DFT results

orthorhombic MoAl<sub>2</sub>(001) surface (space group #63), d<sub>slab</sub> = 5.5 Å by LDA -> electron work function 4.5 eV
tetragonal HfV<sub>2</sub>Ga<sub>4</sub>(101) surface (space group #139), d<sub>slab</sub> = 16.0 Å by r2SCAN+D3(BJ)-ATM+SOC -> electron work function 4.7 eV
tetragonal LaCoNiP<sub>2</sub>(100) surface (space group #119), d<sub>slab</sub> = 7.6 Å by PBEsol -> electron work function 3.8 eV
tetragonal LaSc<sub>2</sub>Ni(110) surface (space group #123), d<sub>slab</sub> = 11.4 Å by HSE06 -> electron work function 3.2 eV
tetragonal HfTi<sub>2</sub>Si<sub>2</sub>(101) surface (space group #127), d<sub>slab</sub> = 10.5 Å by HISS -> electron work function 3.7 eV
FePt<sub>2</sub>, thin (10-10)-oriented layer, t ≈ 15 Å, outermost Fe atoms replaced with Mn by HSE06 -> electron work function 4.4 eV
TaNbW6 (space group Imm2), (010) surface, 6.7 Å film by PBEsol -> electron work function 4.9 eV
hexagonal Mg<sub>3</sub>Sc<sub>3</sub>Pd<sub>2</sub>Au(10-10) surface (space group #189), d<sub>slab</sub> = 18.7 Å by PBEsol -> electron work function 3.5 eV
MoB, thin (100)-oriented layer, thickness ≈ 8 Å by vdW-DF3-opt2 -> electron work function 4.7 eV
tetragonal ordered Ba<sub>2.5</sub>Ca<sub>0.5</sub>Mg<sub>2</sub>(101) surface (space group #123), d<sub>slab</sub> = 12.7 Å by AM05 -> electron work function 1.2 eV
tetragonal Y<sub>2</sub>PdGa(110) surface (space group #123), d<sub>slab</sub> = 7.4 Å by HSE06 -> electron work function 3.4 eV
Sn5Te6 (space group C2/m), (110) surface, 18.6 Å film by LDA -> electron work function 4.9 eV
monoclinic Ru<sub>2</sub>Rh<sub>3</sub>Pt<sub>4</sub>(100) surface (space group #12), d<sub>slab</sub> = 16.4 Å by optB88-vdW -> electron work function 5.0 eV
MgTaGe, thin (001)-oriented layer, ~14 Å thick, indexed on the ordered crystal's axes by HISS -> electron work function 4.1 eV
Ba<sub>2</sub>ZnIn, thin (110)-oriented layer, t ≈ 14 Å, outermost Ba atoms replaced with Sr by PBEsol -> electron work function 3.0 eV
ZrReS<sub>4</sub>, neutral vacant rhenium site in a sheet, 36-atom simulation cell by PBEsol -> electron work function 5.8 eV
monoclinic BaPt<sub>2</sub>Sb<sub>2</sub>(110) surface (space group #12), d<sub>slab</sub> = 19.1 Å by HSE06 -> electron work function 3.9 eV
Au3Cu2In (space group Cmmm), (010) surface, 12.9 Å film by PBEsol -> electron work function 4.7 eV
orthorhombic MnPt<sub>2</sub>Zn<sub>8</sub>(010) surface (space group #71), d<sub>slab</sub> = 10.5 Å by r2SCAN+rVV10 (remark: not the ground state) -> electron work function 4.5 eV
orthorhombic WMo<sub>2</sub>Ge<sub>6</sub>(100) surface (space group #69), d<sub>slab</sub> = 9.3 Å by v2-sregTM -> electron work function 4.4 eV
monoclinic NiV<sub>2</sub>S<sub>4</sub>(001) surface (space group #12), d<sub>slab</sub> = 15.6 Å by HSEsol -> electron work function 5.4 eV
trigonal RhCo<sub>3</sub>Pt<sub>2</sub>(10-10) surface (space group #164), d<sub>slab</sub> = 4.6 Å by r²SCAN -> electron work function 5.0 eV
Ta<sub>3</sub>Mo<sub>2</sub>Rh, thin (010)-oriented layer, film thickness ~13 Å, {110}-oriented with respect to the parent cubic axes, W in place of the outermost Mo by PBEsol -> electron work function 4.9 eV
orthorhombic Hf<sub>2</sub>CrN<sub>3</sub>(001) surface (space group #71), d<sub>slab</sub> = 9.2 Å by r²SCAN -> electron work function 3.8 eV
orthorhombic Pt<sub>2</sub>Cu(100) surface (space group #63), d<sub>slab</sub> = 7.5 Å by r²SCAN -> electron work function 5.2 eV
tetragonal TaW<sub>2</sub>Mo(110) surface (space group #99), d<sub>slab</sub> = 4.5 Å by SG4 -> electron work function 4.5 eV
HfAuN, thin (010)-oriented layer, film thickness ~10 Å, plane indexed on the ordered lattice, Ag replacing the outermost Au atoms by HISS -> electron work function 3.4 eV
Ca<sub>5</sub>PdAu<sub>4</sub>, thin (110)-oriented layer, t ≈ 8 Å, outermost Au atoms replaced with Cu by HSEsol -> electron work function 2.9 eV
Au2GeBi2 (space group P-1), (001) surface, 9.0 Å film by HSE06 (remark: doubtful) -> electron work function 4.0 eV
Ta2NbGa2 (space group P4/mbm), (100) surface, 6.8 Å film by PBEsol -> electron work function 4.4 eV
Ta3Mo (space group I4/mmm), (100) surface, 11.5 Å film by r²SCAN -> electron work function 4.8 eV
LaIr<sub>2</sub>Al<sub>2</sub>, thin (100)-oriented layer, film thickness ~8 Å, plane indexed on the ordered lattice, Ga replacing the outermost Al atoms by LDA -> electron work function 4.2 eV